DFT results

HISS run on monoclinic hafnia, niobium-vacancy pair (Nb_Hf–V_O), on the O site with 4 Hf neighbours at a mean 2.20 Å, net spin 2 μB at charge -1 and 1 μB at charge -2 (remark: the host also self-traps holes; such values missed their lab check) finished: emission width at 0 K (hole capture at charge -2) = 0.49 eV